SiH<sub>3</sub>OH(ads) → SiH<sub>3</sub>(ads) + OH(ads) on Mo<sub>5</sub>Si<sub>3</sub>(110) with Si termination by harmonic transition-state theory on r2SCAN+rVV10//rev-vdW-DF2 (remark: the same calculation in rev-vdW-DF2 missed its lab check on barriers) -> log10 of the forward rate constant in s⁻¹ at 200 °C -0.9, log10 of the forward rate constant in s⁻¹ at 300 °C 1.4, log10 of the forward rate constant in s⁻¹ at 400 °C 3.0, log10 of the backward rate constant in site⁻¹ s⁻¹ at 300 °C and unit coverages -0.2, log10 of the probability of reaction per surface impingement from the gas at 300 °C -2.5
O on an interstitial site at the (211) twin boundary in C11b-structured MoSi<sub>2</sub>, minimum-energy interstitial configuration, one solute per 0.85 nm² by r²SCAN (remark: not checked against measurements) -> ΔE<sub>seg</sub> (bulk interstitial reference in MoSi<sub>2</sub>, negative = segregation favored) -2.21 eV
bare Ag(111) substrate, ordered monolayer of the thiol C12H26S (R-SH → RS* + ½ H2, R = dodecyl), molecular coverage 4.63 nm⁻², 1 per periodic cell by optB88-vdW on rev-vdW-DF2 geometries (remark: this kind of calculation missed its lab check; without the metal adatoms that real thiolates bind; such changes were mostly too negative; noisy by about 0.05 eV) -> overlayer-induced change in work function ΔW -0.57 eV
α-cristobalite SiO<sub>2</sub>(101) surface with 4.9 single silanol groups per nm², C atom (in a molecule with no bond to the surface; bonded to 2 H, C and S) of intact adsorbed BuSH, adsorption density 0.61 nm⁻² by HSE06 ΔSCF on r2SCAN+rVV10 geometries (remark: not checked against measurements) -> core-level C 1s binding-energy shift (relative to C bonded to 2 H, C and S in gaseous BuSH) -0.29 eV
amorphous-phase InGaZnO<sub>4</sub>, In atom (bonded to 5 O; 3.65 Å from the defect) at an O vacancy (charge 0; the missing O was bonded to 1 In, 1 Ga and 2 Zn; nearest metals In at 1.7 Å, Zn at 1.9 Å, Zn at 2.1 Å, Ga at 2.6 Å and In at 3.3 Å) by LAK on r2SCAN geometries (remark: such values missed their lab check, which had only other elements; a learned potential made the glass) -> C_Q (e²qQ/h) of ¹¹⁵In 169 MHz
Al(CH<sub>3</sub>)<sub>2</sub>Cl on Al/Rh-terminated RhAl(110) by r2SCAN+rVV10//rev-vdW-DF2 (remark: the same calculation in rev-vdW-DF2 missed its lab check on binding energies) -> free energy of adsorption with harmonic vibrational contributions at 200 °C and 10 Pa -0.45 eV, free energy of adsorption with harmonic vibrational contributions at 300 °C and 10 Pa -0.17 eV, free energy of adsorption with harmonic vibrational contributions at 400 °C and 10 Pa 0.11 eV
SiO<sub>2</sub>/Si<sub>0.5</sub>Ge<sub>0.5</sub>(001) strained to Si, Si atom (bonded to 1 N at 1.63 Å, 2 O at 1.65 to 1.67 Å and 1 Si at 2.29 Å; bonded to the added N; 0.2 Å into the Si0.5Ge0.5 from the interface) at an O vacancy with added N (charge -1; 0.1 Å into the Si0.5Ge0.5 from the interface) in a stack by r2SCAN ΔSCF on HSE06 geometries (remark: atoms' shifts narrowly missed their lab check; one small model of the interface; the alloy is an ordered stand-in; includes a wider rearrangement of the stack; atoms move off their sites; the frozen core made Si's shifts 12% too large in test molecules) -> Si 2p core-level shift (CLS) from the mean binding energy inside the Si<sub>0.5</sub>Ge<sub>0.5</sub> in the absence of the defect 1.07 eV
EtSH adsorbed on fluorinated monoclinic HfO2(001), with 7.6 bridging F per nm², adsorbed without dissociation, 0.95/nm² by RPA+rSE@PBEsol//r2SCAN+rVV10 (remark: not checked against measurements; one of several forms of this termination; the surface is metastable, as it has a lower form) -> E<sub>ad</sub> (negative values indicate attraction to the surface) -1.19 eV
am-Ta<sub>2</sub>O<sub>5</sub> with a surface OH concentration of 4.7 per nm², surface O atom (bonded to 2 Ta; 3.0 Å below the surface's top heavy atom; one of 10 alike) by r2SCAN ΔSCF on r2SCAN+rVV10 geometries (remark: its lab check passed, but had no case like this; one small patch, and a learned potential made the glass; the surface is metastable, as it has a lower form) -> O 1s CEBE (vs. vacuum, calibrated to one measured line) 535.31 eV, binding energy offset of the oxygen 1s photoemission peak from the substrate's own peak 0.07 eV, O 1s initial-state shift vs. the substrate line 0.02 eV, core-hole screening contribution to the O 1s BE shift relative to the substrate signal 0.05 eV
N on O's site near the interface of amorphous SiO2 on amorphous InGaZnO4 (model 2), 6.4 Å into the amorphous InGaZnO4 from interface 1 by r²SCAN (remark: one site in one model; a metastable level in HSE06; the glass itself may hold the carrier; a nearby site is lower; a lower state of another sort isn't counted; includes a wider rearrangement of the stack; the same calculation in HSE06 missed its lab check) -> +2/+1 CTL referenced to the VBM of amorphous InGaZnO<sub>4</sub> 0.80 eV, +1/0 CTL referenced to the VBM of amorphous InGaZnO<sub>4</sub> 0.35 eV
perovskite SrHfO<sub>3</sub> with 2 substitutional N_O and 1 V_O in 8 formula units, minimum-energy configuration among those sampled, fully optimized, P1 symmetry, a ≤ b ≤ c in pseudocubic notation by GGA-PBEsol (remark: the same calculation in r2SCAN+rVV10 missed its lab check) -> soft TO mode frequency for E ∥ a 200 cm⁻¹, soft-mode frequency (E ∥ b) 90 cm⁻¹, soft TO mode frequency for E ∥ c 42 cm⁻¹, proportion of the ionic dielectric response along a arising from the soft phonon 0.09, Δε<sub>soft</sub>/ε<sub>ion</sub> along b 0.12, soft-mode fraction of the ionic dielectric constant along c 0.09
(0001)-oriented α-Al<sub>2</sub>O<sub>3</sub> with its surface hydroxylated to 15.3 bridging OH per nm², Si atom (in Cl2HSi; bonded to H and 2 Cl, and to O of the surface) of the adsorbed product of the step O-H* + SiHCl3 → O-SiHCl2* + HCl, adsorption density 0.73 nm⁻² by r2SCAN ΔSCF on r2SCAN+rVV10 geometries (remark: not checked against measurements; the product may have lower forms) -> Si 2p3/2 binding energy shift vs. gaseous SiHCl<sub>3</sub> (reference Si bonded to H and 3 Cl) -2.77 eV, initial-state part of the Si 2p3/2 shift (relative to Si bonded to H and 3 Cl in gaseous SiHCl3) -1.92 eV, final-state (screening) part of the Si 2p3/2 shift (relative to Si bonded to H and 3 Cl in gaseous SiHCl3) -0.85 eV
the reaction Mo(Cp)* → Mo(cyclo[CCHCHCHCH])* + H* on Mo(111) by rev-vdW-DF2 (remark: this method missed its lab check) -> forward barrier E<sub>a</sub>,fwd, referenced to the adsorbed reactant 1.21 eV
iridium–thallium neutral-atom pair in isolation, head-on approach along the lowest potential curve found, at the stated c.m. energy by scalar-relativistic CCSD(T) (remark: not checked against measurements; lacks spin-orbit coupling, which matters here) -> r<sub>min</sub>(E = 30 eV) 1.566 Å, r<sub>min</sub>(E = 100 eV) 1.295 Å
gas-phase P<sub>2</sub>H<sub>4</sub> fragmenting into PH<sub>2</sub>PH and atomic hydrogen, parent molecule: diphosphane by r2SCAN-D4//ωB97X-D3(BJ) (remark: not checked against measurements) -> BDE at 0 K 3.16 eV
Mo_W with an adjacent S vacancy in freestanding single-layer 2H-WS<sub>2</sub> by rev-vdW-DF2 (remark: not checked against measurements) -> binding energy E<sub>b</sub> (energy released on pairing) for neutral pair from neutral constituents 0.00 eV